formula, space group, system, method, DOS near EF (about ±0.4 eV) [states/eV per atom]
AgSnSe2, R-3m, "Pb substituting for Sn, 14.3% Pb", PBE, 0.289
SnSi₃CGe₃, No. 25, -, LDA, 0.150
Zr₅TiO₆, No. 174, -, PBEsol, 0.134
TaNb₂CN₂, No. 71, "Hf substitutional on Nb, 25% Hf doping", vdW-DF-cx, 0.376